Calculated properties

Crystal & System & Functional & Remark & Result \\
\hline
the reaction Mo(CH2CHCH2)Cp(CO)2* → Mo(CH2CHCH2)Cp(CO)* + CO* on Mo(110) precovered with 2.9 CH2CHCH2 per nm² & 1.75 nm² cell & r²SCAN+rVV10//rev-vdW-DF2 & the same calculation in rev-vdW-DF2 missed its lab check on clean surfaces' barriers; the layer rearranges into a higher form than its reference, and a lower one may exist; the search may have missed a lower arrangement of the layer; only an estimate, as no saddle converged & E$_{TS}$ relative to the gas-phase reactant -2.39 eV; TS energy shift, covered minus clean surface, gas-referenced 2.93 eV \\
bond-breaking step CH$_{3}$CH(CH$_{3}$)OH* → CH$_{3}$C(CH$_{3}$)OH* + hydrogen adatom on rhodium (111) with a preadsorbed CO density of 9.9 nm⁻² & A = 1.01 nm² & RPBE//rev-vdW-DF2 & the barrier may be too low, as DFT didn't follow the whole path; any barrier to entering the layer is left out & E$_{TS}$ relative to the gas-phase reactant 1.82 eV \\
NH$_{3}$* → NH$_{2}$* + H* on acac-precovered Ru(0001) (1.9 acac/nm²) & 1.59 nm² cell, acac: acetylacetonate & optB88-vdW//rev-vdW-DF2 & the same calculation in rev-vdW-DF2 missed its lab check on clean surfaces' barriers; the barrier may be too high, as the path starts above the reactants' lowest state; any barrier to entering the layer is left out & E$_{TS}$ relative to the gas-phase reactant 0.18 eV \\
NH$_{3}$* dissociation to NH$_{2}$* and H* on Ir(111) with 1.9 preadsorbed methylcyclopentadienyl groups per nm² & A = 1.61 nm² & RPBE//rev-vdW-DF2 & any barrier to entering the layer is left out & E$_{TS}$ relative to the gas-phase reactant 0.91 eV \\
elementary step SiCl$_{4}$* + * → SiCl$_{3}$* + Cl* on tetragonal MoSi$_{2}$(112) with Si termination & - & RPBE//rev-vdW-DF2 & - & E$_{TS}$ relative to the gas-phase reactant 1.36 eV \\